Computed values

Within HSE, a bismuth-site vacancy in hexagonal BBi$_{3}$O$_{9}$Te (P6$_{3}$) (remark: further charges may be stable) is found to have a (+1/0) thermodynamic transition level above the valence band edge of 0.85 eV, a donor ionization energy (+1/0) of 3.18 eV, a (0/-3) thermodynamic transition level above the valence band edge of 0.99 eV and a (0/-3) thermodynamic transition level below the conduction band edge of 3.04 eV.
Lithium substituting for zirconium in tetragonal O$_{2}$Zr (P4$_{2}$/nmc) was studied in r2SCAN with HSE06 band edges, where its (+2/-1) thermodynamic transition level above the valence band edge equals 1.26 eV, its (+2/-1) thermodynamic transition level below the conduction band edge equals 4.44 eV, its (-1/-3) thermodynamic transition level above the valence band edge equals 1.70 eV and its (-1/-3) thermodynamic transition level below the conduction band edge equals 4.01 eV.
A copper interstitial in rhombohedral C$_{3}$N$_{6}$Sc$_{2}$ (R$\bar{3}$c) was studied in HSE, where its (+2/+1) thermodynamic transition level above the valence band edge equals 1.02 eV, its (+2/+1) thermodynamic transition level below the conduction band edge equals 3.65 eV, its (+1/-1) thermodynamic transition level above the valence band edge equals 4.09 eV, its (+1/-1) thermodynamic transition level below the conduction band edge equals 0.58 eV, its (-1/-2) thermodynamic transition level above the valence band edge equals 4.52 eV and its (-1/-2) thermodynamic transition level below the conduction band edge equals 0.15 eV.
Within r2SCAN with HSE06 band edges, carbon substituting for phosphorus in monoclinic AgGeP$_{3}$Si (Cm) (site 2a at 0.82 0 0.58) is found to have an acceptor ionization energy (0/-1) of 0.04 eV and a (0/-1) thermodynamic transition level below the conduction band edge of 0.27 eV.
Within r2SCAN+rVV10 with HSE06 band edges, fluorine substituting for selenium in monoclinic CsGaSe$_{3}$ (P2$_{1}$/c) (site 4e at 0.5 0.67 0.69) (remark: further charges may be stable) is found to have a (+1/-1) thermodynamic transition level above the valence band edge of 1.22 eV and a (+1/-1) thermodynamic transition level below the conduction band edge of 1.51 eV.
Within r2SCAN with HSE06 band edges, Sn vacancy in Al2Sn(BO3)2F2 (I41/amd) (remark: further charges may be stable) is found to have a (-1/-2) thermodynamic transition level above the valence band edge of 2.91 eV and a (-1/-2) thermodynamic transition level below the conduction band edge of 2.42 eV.
Within HSE, interstitial H in tetragonal YNbO4 (I41/a) (remark: further charges may be stable) is found to have a (+1/-1) thermodynamic transition level above the valence band edge of 4.13 eV and a (+1/-1) thermodynamic transition level below the conduction band edge of 1.32 eV.
Within r2SCAN with HSE06 band edges, gallium substituting for silicon in 4H-CSi (P6$_{3}$mc) (site 2b at 1/3 2/3 0.25) (remark: further charges may be stable) is found to have an acceptor ionization energy (0/-1) of 0.37 eV and a (0/-1) thermodynamic transition level below the conduction band edge of 2.77 eV. Experiment gives CSi (4H, P63mc) a defect level above the valence band of 0.27 eV (for Ga, acceptor) and a defect level above the valence band of 0.3 eV (for Ga, acceptor).
Aluminum substituting for magnesium in monoclinic HgMg$_{2}$Te$_{3}$ (Cc) (site 4a at 0 0.08 0) was studied in HSE (remark: further charges may be stable), where its (+1/-1) thermodynamic transition level above the valence band edge equals 2.02 eV and its (+1/-1) thermodynamic transition level below the conduction band edge equals 0.06 eV.
Within r2SCAN+rVV10 with HSE06 band edges, As on Se's site in Rb2Pd3Se4 (Fddd) is found to have a (+1/0) thermodynamic transition level above the valence band edge of 0.23 eV, a donor ionization energy (+1/0) of 1.40 eV, an acceptor ionization energy (0/-1) of 0.79 eV and a (0/-1) thermodynamic transition level below the conduction band edge of 0.84 eV.
Se vacancy in HgInAsSe (R3m) was studied in r2SCAN+rVV10 with HSE06 band edges (remark: further charges may be stable), where its (+2/+1) thermodynamic transition level above the valence band edge equals 0.19 eV, its (+2/+1) thermodynamic transition level below the conduction band edge equals 0.01 eV, its (+1/0) thermodynamic transition level above the valence band edge equals 0.20 eV and its donor ionization energy (+1/0) equals 0.00 eV.
A sulfur interstitial in rhombohedral KNdS$_{2}$ (R$\bar{3}$m) was studied in r2SCAN+rVV10 with HSE06 band edges (remark: further charges may be stable; 4f levels left out), where its (+2/0) thermodynamic transition level above the valence band edge equals 0.55 eV, its (+2/0) thermodynamic transition level below the conduction band edge equals 2.57 eV, its (0/-2) thermodynamic transition level above the valence band edge equals 2.84 eV and its (0/-2) thermodynamic transition level below the conduction band edge equals 0.29 eV.
Antisite mercury on the magnesium sublattice in cubic HgMg$_{3}$S$_{4}$ (P$\bar{4}$3m) was studied in r2SCAN with HSE06 band edges, where its (+2/0) thermodynamic transition level above the valence band edge equals 0.39 eV and its (+2/0) thermodynamic transition level below the conduction band edge equals 2.58 eV.
Within HSE, a complex of magnesium substituting for aluminum and yttrium substituting for aluminum in α-Al$_{2}$O$_{3}$ (R$\bar{3}$c) is found to have a (+2/+1) thermodynamic transition level above the valence band edge of 0.10 eV, a (+2/+1) thermodynamic transition level below the conduction band edge of 8.01 eV, a (+1/0) thermodynamic transition level above the valence band edge of 0.40 eV, a donor ionization energy (+1/0) of 7.70 eV, an acceptor ionization energy (0/-1) of 1.09 eV and a (0/-1) thermodynamic transition level below the conduction band edge of 7.02 eV.
Cr on Sn's site in Ag2BeSnSe4 (I-4) was studied in r2SCAN+rVV10 with HSE06 band edges, where its acceptor ionization energy (0/-1) equals 1.05 eV and its (0/-1) thermodynamic transition level below the conduction band edge equals 0.38 eV.
Aluminum substituting for silicon in monoclinic SSeSi (C2/m) was studied in r2SCAN+rVV10 with HSE06 band edges (remark: further charges may be stable), where its acceptor ionization energy (0/-1) equals 1.04 eV and its (0/-1) thermodynamic transition level below the conduction band edge equals 2.10 eV.
Within r2SCAN with HSE06 band edges, an oxygen-site vacancy in monoclinic O$_{4}$WZn (site 4g at 0.28 0.39 0.06) (remark: further charges may be stable) is found to have a (-1/-2) thermodynamic transition level above the valence band edge of 4.10 eV and a (-1/-2) thermodynamic transition level below the conduction band edge of 0.28 eV.
A complex of chlorine substituting for sulfur and niobium substituting for molybdenum in 2H-MoS$_{2}$ was studied in HSE, where its acceptor ionization energy (0/-1) equals 1.37 eV and its (0/-1) thermodynamic transition level below the conduction band edge equals 0.07 eV.
Within HSE, oxygen substituting for fluorine in monoclinic Au$_{2}$F$_{8}$Zn (P2$_{1}$/c) (site 4e at 0.07 0.1 0.19) (remark: further charges may be stable) is found to have an acceptor ionization energy (0/-1) of 3.43 eV and a (0/-1) thermodynamic transition level below the conduction band edge of 0.49 eV.
Within HSE, aluminum substituting for beryllium in tetragonal BeMgP$_{4}$Sn$_{2}$ (I$\bar{4}$) (remark: further charges may be stable) is found to have a (+1/0) thermodynamic transition level above the valence band edge of 1.85 eV and a donor ionization energy (+1/0) of 0.03 eV.
Within HSE, an oxygen-site vacancy in monoclinic Ba$_{2}$BiO$_{6}$Sb (site 4i at 0.27 0 0.21) is found to have a (+2/0) thermodynamic transition level above the valence band edge of 1.49 eV, a (+2/0) thermodynamic transition level below the conduction band edge of 1.32 eV, an acceptor ionization energy (0/-1) of 2.58 eV, a (0/-1) thermodynamic transition level below the conduction band edge of 0.23 eV, a (-1/-2) thermodynamic transition level above the valence band edge of 2.62 eV and a (-1/-2) thermodynamic transition level below the conduction band edge of 0.19 eV.
Chlorine substituting for oxygen in rhombohedral BaC$_{4}$Mg$_{3}$O$_{12}$ (R32) (site 9e at 0.87 0 0.5) was studied in HSE, where its (+1/0) thermodynamic transition level above the valence band edge equals 4.15 eV, its donor ionization energy (+1/0) equals 2.66 eV, its acceptor ionization energy (0/-1) equals 4.27 eV and its (0/-1) thermodynamic transition level below the conduction band edge equals 2.55 eV.
Within HSE, lithium substituting for calcium in hexagonal AgBiCa (P6$_{3}$mc) is found to have an acceptor ionization energy (0/-1) of 0.00 eV and a (0/-1) thermodynamic transition level below the conduction band edge of 0.13 eV.
An oxygen-site vacancy in orthorhombic O$_{7}$TaY$_{3}$ (Cmcm) (site 16h at 0.2 0.38 0.53) was studied in r2SCAN with HSE06 band edges (remark: The perfect crystal gains by a distortion that a defect or a carrier set off in another calculation, so it is probably unstable at 0 K, and these numbers are for the undistorted form), where its (+2/0) thermodynamic transition level above the valence band edge equals 3.92 eV, its (+2/0) thermodynamic transition level below the conduction band edge equals 1.21 eV, its acceptor ionization energy (0/-1) equals 4.09 eV, its (0/-1) thermodynamic transition level below the conduction band edge equals 1.03 eV, its (-1/-2) thermodynamic transition level above the valence band edge equals 4.20 eV and its (-1/-2) thermodynamic transition level below the conduction band edge equals 0.92 eV.